{"formula": "Pt2Ni3", "case": "thin film exposing the (100) face, about 8 Å thick ({211} on the underlying cubic axes), with Au for the outermost Pt", "xc": "DFT-PBEsol", "average DOS within approximately ±0.2 eV of the Fermi level [states/eV per atom]": 1.612, "spin polarization P close to the Fermi level [%]": -75.11, "largest on-site spin moment [μB]": 0.810}
{"formula": "Bi2Sb2Se5S", "case": "sheet", "xc": "DFT-PBE", "E_mix (reference: BiSbS3 and BiSbSe3 sheets of the same type) [meV atom⁻¹]": -0.25}
{"formula": "vacancy-ordered double perovskite Cs2PbCl6(110) surface", "sg": "Fm-3m", "case": "7.6 Å film", "xc": "DFT-PBE", "calculated band gap [eV]": 1.67}
{"formula": "In2Ga3AlAs6", "sg": "P3m1", "case": "neutral Ga-on-As antisite (site 4 of 6), 36-atom cell", "xc": "DFT-PBEsol", "average nearest-neighbor outward relaxation at the defect site [Å]": -0.021, "maximum change in position of a host atom [Å]": 0.025}
{"formula": "rhombohedral Ca2SiCO6", "sg": "R32", "case": "Lu_Ca, 1 in 8", "xc": "vdW-DF-cx", "remark": "doubtful: it includes the strain energy of another functional's geometry", "substitutional energy [eV]": 1.08}
{"formula": "TaNbSSe3", "sg": "P3m1", "case": "Cl substituting for Se (site 2 of 6), 1 in 18", "xc": "vdW-DF-C09", "remark": "doubtful", "average DOS within approximately ±0.4 eV of the Fermi level [states/eV per atom]": 0.658}
{"formula": "W2NbCrN4", "sg": "P3m1", "case": "S substituting for N (site 6 of 8), 12.5% S", "xc": "DFT (LDA)", "average DOS within approximately ±0.4 eV of the Fermi level [states/eV per atom]": 0.519}
{"formula": "rock-salt VC", "sg": "Fm-3m", "case": "neutral N interstitial, 32-atom cell", "xc": "DFT (LDA)", "average DOS within approximately ±0.4 eV of the Fermi level [states/eV per atom]": 0.470}
{"formula": "trigonal Mg2SnZn3S3Se3(10-10) surface", "sg": "P31m", "case": "18.1 Å film", "xc": "HSE06@PBE", "VBM depth below vacuum [eV]": 5.20}
{"formula": "Na2In3SnPb2", "sg": "Pmmm", "xc": "DFT-r2SCAN", "calculated band gap [eV]": 0.00}
{"formula": "hexagonal HfSe2", "sg": "P63/mmc", "case": "2D form, 3 layers", "xc": "DFT (LDA)", "VBM depth below vacuum [eV]": 6.09}
{"formula": "γ-CuI", "sg": "F-43m", "case": "neutral Cu vacancy, 32-atom cell, I-rich", "xc": "DFT-PBEsol", "formation energy E_f [eV]": -1.04}
{"formula": "rhombohedral ScSbSeTe2", "sg": "R3m", "case": "2D form, 1 layer", "xc": "PBE+D3(BJ)", "remark": "doubtful", "VBM depth below vacuum [eV]": 5.68}
{"formula": "tetragonal TiTaNbC3", "sg": "I4mm", "xc": "DFT-PBE", "atomic volume [Å^3/atom]": 10.9}
{"formula": "A15 Nb3Ga", "sg": "Pm-3n", "case": "Pb_Ga, 1 in 8", "xc": "rev-vdW-DF2", "average DOS within approximately ±0.4 eV of the Fermi level [states/eV per atom]": 1.234}
{"formula": "monoclinic NaAgCo2O4(010) surface", "sg": "C2/m", "case": "4.3 Å film", "xc": "DFT-PBEsol", "surface energy [J/m^2]": 1.40}
{"formula": "tetragonal Ta3Ru5B2", "sg": "P4/mbm", "xc": "DFT-PBE", "lattice parameter a [Å]": 9.446, "c-axis lattice parameter [Å]": 3.009}
{"formula": "VCoSi", "case": "thin film exposing the (110) face, about 12 Å thick (on the ordered crystal's own axes)", "xc": "DFT (LDA)", "electron work function [eV]": 4.61}
{"formula": "rhombohedral SrCa2Ga3Ge3H3", "sg": "R3", "xc": "revPBE+D3(BJ)", "hole effective mass (harmonic mean over directions) [m_e]": 0.259, "ΔH_mix relative to CaGaGeH (P3m1) and SrGaGeH (P3m1) [meV atom⁻¹]": 2.326}
{"formula": "TaGe2", "sg": "P3212", "case": "Al substituting for Ge, 1 in 18", "xc": "DFT (LDA)", "remark": "doubtful: it includes the strain energy of another functional's geometry", "substitutional energy [eV]": -0.25}
{"formula": "orthorhombic Nb3CN2(010) surface", "sg": "Immm", "case": "6.6 Å film", "xc": "optB88-vdW", "average DOS within approximately ±0.2 eV of the Fermi level [states/eV per atom]": 0.603}
{"formula": "SnGe", "sg": "P63mc", "xc": "PBE+D3", "atomic volume [Å^3/atom]": 30.0}
{"formula": "tetragonal YInN2(100) surface", "sg": "P4/nmm", "case": "5.2 Å film", "xc": "DFT-PBE", "calculated band gap [eV]": 0.00}
{"formula": "Cd2As2O7", "case": "thin film exposing the (110) face, about 11 Å thick, with S for the outermost O", "xc": "PBE0@PBE", "VBM depth below vacuum [eV]": 8.16}
{"formula": "hexagonal RuBr3", "sg": "P63/mcm", "case": "neutral Ru_i, under +1.2% of biaxial strain in the (0001) plane, 24-atom cell", "xc": "PW91", "remark": "doubtful", "average DOS within approximately ±0.4 eV of the Fermi level [states/eV per atom]": 0.421}
{"formula": "tetragonal Si3GeSn2(100) surface", "sg": "I-4m2", "case": "6.2 Å film, hydrogen-capped", "xc": "DFT (LDA)", "calculated band gap [eV]": 1.02}
{"formula": "monoclinic Cd2SbPS6", "sg": "Cm", "case": "2D form, 2 layers", "xc": "HSEsol", "remark": "doubtful", "electron affinity [eV]": 4.42}
{"formula": "trigonal Mo4S3Te5", "sg": "P3m1", "case": "P_Te (site 1 of 5), 1 in 15", "xc": "rev-vdW-DF2", "remark": "doubtful", "total spin moment m_s of the cell [μB]": 0.307, "largest on-site spin moment [μB]": 0.061}
{"formula": "FeTeSe", "sg": "Pmn21", "case": "(100) surface, 9.4 Å film", "xc": "MS2", "remark": "doubtful", "electron affinity [eV]": 4.86}
{"formula": "trigonal Cd2HgSeTe2(11-20) surface", "sg": "P3m1", "case": "4.5 Å film", "xc": "SCAN", "VBM depth below vacuum [eV]": 5.53}
{"formula": "monoclinic ScTaO4", "sg": "Pc", "xc": "DFT-PBEsol", "remark": "doubtful", "hole effective mass (harmonic mean over directions) [m_e]": 3.617}
{"formula": "tetragonal TaNS", "sg": "P4/nmm", "xc": "PET-OMat-S (machine-learned potential)", "G_VRH [GPa]": 84.22, "isotropic Young's modulus in the Voigt–Reuss–Hill (VRH) scheme [GPa]": 221.6, "elastic constant C11 [GPa]": 311.0, "elastic constant C12 [GPa]": 153.1, "elastic constant C13 [GPa]": 127.9, "elastic constant C33 [GPa]": 366.8}